Computed values

At the HISS level, a (1 0 0)-oriented Pt1 Ru1 Sc1 Sn1 surface (space group No. 119) (slab thickness = 8.6 Å) shows a density of states N(E) averaged over approximately EF ± 0.2 eV of 0.314 states/eV per atom.
At the LDA level, a (0 0 1)-oriented CrB-type YSi surface (space group No. 63) (slab thickness = 22.8 Å) shows a density of states N(E) averaged over approximately EF ± 0.2 eV of 0.600 states/eV per atom.
According to TM, a (0 0 1)-oriented Br2 Cs2 I4 Nb1 surface (space group No. 12) (slab thickness = 13.1 Å) has a density of states N(E) averaged over approximately EF ± 0.2 eV of 1.216 states/eV per atom.
According to HSE06, a (10-10)-oriented Gd1 Pd1 Sb1 surface (space group No. 186) (slab thickness = 11.8 Å) has a density of states N(E) averaged over approximately EF ± 0.2 eV of 0.134 states/eV per atom, an electron spin polarization in an energy window around EF of 64.73 % and a largest local magnetic moment (spin contribution) of 7.112 Bohr magnetons.
At the PBEsol level, a (110) film of Co2ZnSi (about 11 Å thick (on the ordered crystal's own axes), with Ir for the outermost Co) shows a density of states N(E) averaged over approximately EF ± 0.2 eV of 0.545 states/eV per atom.
At the HISS level, a (1 0 0)-oriented B1 Be4 surface (space group No. 129) (slab thickness = 6.7 Å) shows a density of states N(E) averaged over approximately EF ± 0.2 eV of 0.145 states/eV per atom.
At the LDA level, the (100) surface of Hf2IrCo2 (space group P4/mbm) (9.9 Å film) (remark: doubtful) shows a density of states N(E) averaged over approximately EF ± 0.2 eV of 1.158 states/eV per atom.
According to HSEsol, a (1 1 0)-oriented Nb2 Ta1 W8 surface (space group No. 12) (slab thickness = 9.3 Å) has a density of states N(E) averaged over approximately EF ± 0.2 eV of 0.616 states/eV per atom.
At the vdW-DF2 level, a (11-20)-oriented Al4 Ir1 Ni2 Rh1 surface (space group No. 166) (slab thickness = 10.4 Å) shows a density of states N(E) averaged over approximately EF ± 0.2 eV of 0.430 states/eV per atom.
According to LDA, C1 O2 Zr6 (space group No. 162) has a density of states N(E) averaged over approximately EF ± 0.2 eV of 0.933 states/eV per atom.
At the r²SCAN+SOC level, a (0 1 0)-oriented Hf3 N1 Zr6 surface (space group No. 36) (slab thickness = 8.4 Å) shows a density of states N(E) averaged over approximately EF ± 0.2 eV of 1.001 states/eV per atom.
At the HSE06 level, Co1 Cr1 Rh2 (space group No. 139) shows a density of states N(E) averaged over approximately EF ± 0.2 eV of 0.500 states/eV per atom, an electron spin polarization in an energy window around EF of 2.83 % and a largest local magnetic moment (spin contribution) of 3.248 Bohr magnetons.
At the r²SCAN level, a (1 0 0)-oriented B1 Pd1 Pt2 surface (space group No. 63) (slab thickness = 8.4 Å) shows a density of states N(E) averaged over approximately EF ± 0.2 eV of 0.529 states/eV per atom.
According to PBEsol, SrIrPdGa2 (space group P4/nmm) has a density of states N(E) averaged over approximately EF ± 0.2 eV of 0.501 states/eV per atom.
At the r²SCAN+SOC level, the (100) surface of Nb4Pt (space group Fmmm) (5.2 Å film) (remark: doubtful) shows a density of states N(E) averaged over approximately EF ± 0.2 eV of 0.904 states/eV per atom.
According to r²SCAN, a (1 0 0)-oriented Nb2 Ta2 Ti1 surface (space group No. 12) (slab thickness = 6.7 Å) has a density of states N(E) averaged over approximately EF ± 0.2 eV of 1.260 states/eV per atom.
At the PBEsol level, a (1 1 0)-oriented Mo3 N4 Ta2 W1 surface (space group No. 99) (slab thickness = 6.4 Å) shows a density of states N(E) averaged over approximately EF ± 0.2 eV of 0.597 states/eV per atom.
At the r²SCAN+SOC level, a (1 0 0)-oriented Al1 Ga2 Ru3 surface (space group No. 65) (slab thickness = 8.4 Å) shows a density of states N(E) averaged over approximately EF ± 0.2 eV of 0.942 states/eV per atom.
At the BEEF-vdW level, a (110)-cut slab of Co1 Ru2 Sc3 (thickness ≈ 9 Å, indexed as {110} in the underlying cubic cell, Ni substituted for the outermost Co) shows a density of states N(E) averaged over approximately EF ± 0.2 eV of 0.860 states/eV per atom.
At the HSE06 level, a (1 1 0)-oriented Al1 Cu1 Ir1 Ru1 surface (space group No. 99) (slab thickness = 8.1 Å) shows a density of states N(E) averaged over approximately EF ± 0.2 eV of 0.463 states/eV per atom.
According to PBEsol, Al1 B2 Co1 Mn1 (space group No. 38) has a density of states N(E) averaged over approximately EF ± 0.2 eV of 0.558 states/eV per atom, a G_Hill of 130.6 GPa, a Young's modulus (Voigt–Reuss–Hill average) of 330.1 GPa, a Poisson's ratio (Voigt–Reuss–Hill average) of 0.264, an aggregate compressional wave velocity VP of 8.181 km s⁻¹ and an isotropic aggregate VS of 4.636 km s⁻¹.
At the LDA level, a (1 0 0)-oriented Al1 Co1 Cu1 surface (space group No. 11) (slab thickness = 3.8 Å) shows a density of states N(E) averaged over approximately EF ± 0.2 eV of 1.090 states/eV per atom, an electron spin polarization in an energy window around EF of -64.25 % and a largest local magnetic moment (spin contribution) of 1.362 Bohr magnetons.
According to PBEsol, Ge1 Ta1 (space group No. 198) has a density of states N(E) averaged over approximately EF ± 0.2 eV of 0.354 states/eV per atom.
At the GAM level, In1 Pd2 Sr1 (space group No. 194) shows a density of states N(E) averaged over approximately EF ± 0.2 eV of 0.498 states/eV per atom.